First-principles data

PBEsol on HSE06 geometries run on monoclinic ZrO2 in P21/c, Mo on Zr's site, charge 0, spin 1, about C1 symmetry finished: net spin on all the Mo atoms = 1.50 electrons, net spin on all the O atoms = 0.40 electrons, net spin on all the Zr atoms = 0.10 electrons
PBEsol on HSE06 geometries run on BN in F-43m, C on N's site next to S on N's site, charge +1, spin 1/2, about Cs symmetry, nucleus: B with 2 N at 1.52 Å, 1 C at 1.57 Å and 1 S at 1.81 Å, 1.57 Å from the atom with the most spin finished: isotropic ¹¹B hyperfine coupling a = 13.0 MHz, axial ¹¹B hyperfine coupling b (A∥ = a + 2b) = 4.11 MHz, quadrupole coupling eQVzz/h of ¹¹B = 1.78 MHz, net spin on the atom (in its Voronoi cell) = 0.037 electrons
r2SCAN + T-matrix and Boltzmann transport run on alpha-Ga2O3 in R-3c, Ga-site Zn, charge state +1, 2 unpaired electrons, free-carrier scattering neglected, defect concentration 1 × 10²⁰ cm⁻³, directionally averaged (remark: this method missed its lab check on dopants that give free carriers; the defect's scattering is probably a little low; leaves out scattering by the defect's spin or reorientation; the change in the bonds probably reaches beyond the atoms calculated; sensitive to a small gap between the defect's levels) finished: lattice thermal conductivity at 300 K (with only the defect's force-constant change) = 15.2 W/(m K)
hybrid DFT (HSE06) run on diamond cubic Si in Fd-3m, substitutional Pt next to substitutional Sn, charge -1, spin 1/2, about C1 symmetry, nucleus: Si with 4 Si at 2.35 to 2.37 Å, 3.86 Å from the atom with the most spin (remark: sensitive to the k-mesh; rough, as it's sensitive to the k-mesh; the isotropic part lacks core polarization) finished: principal ²⁹Si hyperfine value (smallest in size) = -22.4 MHz, principal ²⁹Si hyperfine value (middle in size) = -24.1 MHz, principal ²⁹Si hyperfine value (largest in size) = -32.8 MHz